First-principles data

pristine (111) facet of Pt, ordered monolayer of the phosphonic acid C18H39O3P (R-PO(OH)2 → RPO3H* + ½ H2, R = octadecyl) by BEEF-vdW on rev-vdW-DF2 geometries (remark: this kind of calculation missed its lab check; at one density or more, includes a rearrangement of the surface) -> packing density with the lowest energy per molecule (out of 3.75, 4.28 and 5) 3.75 molecules/nm²
pristine (111) facet of Al, ordered monolayer of the thiol C18H38S (R-SH → RS* + ½ H2, R = octadecyl) by BEEF-vdW on rev-vdW-DF2 geometries (remark: this kind of calculation missed its lab check) -> packing density with the lowest energy per molecule (out of 3.63, 4.15 and 4.84) 3.63 molecules/nm²
hydroxylated (0001) surface of α-Al2O3 with a bridging OH coverage of 15.3 per nm², ordered monolayer of the aminosilane C15H35NOSi (O-H* + R-SiMe2(NMe2) → O-SiMe2R* + HNMe2, R = 11-hydroxyundecyl) by rev-vdW-DF2 (remark: this kind of calculation missed its lab check) -> packing density with the lowest energy per molecule (out of 2.04, 2.56 and 3.41) 2.04 molecules/nm²
pristine (111) facet of Ir, ordered monolayer of the phosphonic acid C11H26NO3P (R-PO(OH)2 → RPO3H* + ½ H2, R = 11-aminoundecyl) by rev-vdW-DF2 (remark: this kind of calculation missed its lab check) -> packing density with the lowest energy per molecule (out of 3.93, 4.49 and 5.24) 3.93 molecules/nm²
bare WC(0001), ending in W, ordered monolayer of the phosphonic acid C6H7O3P (R-PO(OH)2 → RPO3H* + ½ H2, R = phenyl) by optB88-vdW on rev-vdW-DF2 geometries (remark: this kind of calculation missed its lab check) -> packing density with the lowest energy per molecule (out of 3.42, 3.9 and 4.55) 4.55 molecules/nm²
pristine (100) facet of Cu, ordered monolayer of the alcohol C4H10O (R-OH → RO* + ½ H2, R = butyl) by r2SCAN+rVV10 on rev-vdW-DF2 geometries (remark: this kind of calculation missed its lab check) -> packing density with the lowest energy per molecule (out of 3.94, 4.51 and 5.26) 5.26 molecules/nm²
pristine (110) facet of Ta, ordered monolayer of the alkyne C12H5F17 (R-C≡CH → RCC* + ½ H2, R = 1H,1H,2H,2H-perfluorodecyl) by BEEF-vdW on rev-vdW-DF2 geometries (remark: this kind of calculation missed its lab check) -> packing density with the lowest energy per molecule (out of 2.61, 3.26 and 3.72) 3.26 molecules/nm²
bare tetragonal SrTiO3(001), SrO-ended, ordered monolayer of the sulfonic acid C18H38O3S (R-SO3H → RSO3* + H*, R = octadecyl, H* on a surface anion) by r2SCAN+rVV10 on rev-vdW-DF2 geometries (remark: this kind of calculation missed its lab check) -> packing density with the lowest energy per molecule (out of 2.2, 3.3 and 4.95) 2.20 molecules/nm²